Simulation summary

## YScGa (Pnma)
r2SCAN+SOC results
mean atomic volume: 24 Å³ per atom

## Cs2AuAs (Cmcm), neutral Cs vacancy, 32-atom cell
r2SCAN+D3(BJ)-ATM results
remark: doubtful: the moment doesn't fit the electron count, so bands are partly filled on this k-mesh
calculated width of the largest electronic gap close to EF: 1.112 eV
calculated HOMO-LUMO gap: 0.000 eV

## Zr3Ti3SiAs2 (P-62m)
PBEsol results
C33: 240.8 GPa
C44: 105.1 GPa
Poisson's ratio (Voigt–Reuss–Hill average): 0.251
speed of sound (longitudinal, polycrystalline): 6.490 km s⁻¹
polycrystalline transverse sound velocity: 3.745 km s⁻¹
Debye temperature (elastic): 480.0 K

## monoclinic Ga1 P1 Rb1 (#12), neutral vacancy on the Ga sublattice, 36-atom supercell
r2SCAN+D4 results
remark: doubtful
cell spin magnetic moment: 0.500 μB
highest spin moment of any atom: 0.122 μB

## tetragonal Al5 Co4 Rh1 (#123)
r2SCAN+rVV10 results
remark: doubtful: it includes the strain energy of another functional's geometry
heat of formation: -0.6 eV atom⁻¹

## monoclinic Ag5 Cu3 (#8), neutral vacancy on the Cu sublattice (next to 8 Ag and 4 Cu), Cu-rich limit, 32-atom supercell
r2SCAN+rVV10 results
formation energy E_f: 0.9 eV

## (1 1 0)-oriented tetragonal Mn1 Ru3 V2 surface (#123), 8.5 Å thick film
r2SCAN results
remark: not the ground state; doubtful
surface energy γ: 2.7 J m⁻²

## Mg2IrAl3 (R-3m), Au substituting for Ir, 1 in 8
MS-B86bl results
D(E) averaged from about 0.4 eV below to about 0.4 eV above EF: 0.364 states/eV per atom